First-principles data

Task: estimate the HSE06 + spin-orbit coupling result for electrons in Zn3(BO3)(PO4) (Cm).
Answer: largest ratio of power factor to scattering time at 300 K 2.8 ×10¹⁰ W/(m K² s), largest ratio of power factor to scattering time at 600 K 7.8 ×10¹⁰ W/(m K² s) and largest ratio of power factor to scattering time at 900 K 14 ×10¹⁰ W/(m K² s)

Q: What does r2SCAN + spin-orbit coupling give for mobile electrons in rhombohedral ordered Sr0.5Ca0.5S (R-3m)?
A: The largest ratio of power factor to scattering time at 300 K is 11 ×10¹⁰ W/(m K² s), the largest ratio of power factor to scattering time at 600 K is 29 ×10¹⁰ W/(m K² s) and the largest ratio of power factor to scattering time at 900 K is 53 ×10¹⁰ W/(m K² s).

Q: What does DFT-HSE06 give for mobile electrons in tetragonal TbAsO4 (I41/amd)?
A: The largest ratio of power factor to scattering time at 300 K is 2.7 ×10¹⁰ W/(m K² s), the largest ratio of power factor to scattering time at 600 K is 7.6 ×10¹⁰ W/(m K² s) and the largest ratio of power factor to scattering time at 900 K is 14 ×10¹⁰ W/(m K² s).

Task: estimate the HSE06 + spin-orbit coupling result for mobile electrons in orthorhombic CsAuF4 (Immm).
Answer: largest ratio of power factor to scattering time at 300 K 15 ×10¹⁰ W/(m K² s), largest ratio of power factor to scattering time at 600 K 15 ×10¹⁰ W/(m K² s) and largest ratio of power factor to scattering time at 900 K 13 ×10¹⁰ W/(m K² s)